At the r²SCAN+U level, MnCsP₆O₁₈ [P1̄, triclinic] shows a size of the Mn NMR quadrupolar coupling CQ of 23.3 MHz and a highest-frequency Mn NQR line of 6.82 MHz.